First-principles data

The As primary knock-on atom (PKA) in AlAs in F-43m (one simulation of a primary knock-on atom with 4 bonds to aluminum, 0 K cell of 144 atoms, launched with 11.9 eV roughly 3° off [-1-1-1] and 3° from head-on toward a bonded neighbor, launch line passing 0.1 Å from the aluminum atom 2.5 Å ahead) was studied in r2SCAN molecular dynamics, where its time of maximum potential energy equals 83.5 fs, its displacement of the primary knock-on atom from its lattice site at maximum potential energy equals 1.16 Å, its closest approach between any two aluminum atoms in the cell equals 2.54 Å, its minimum Al–As pair separation r_min attained in the simulation box equals 1.84 Å and its closest approach between any two arsenic atoms in the cell equals 3.05 Å.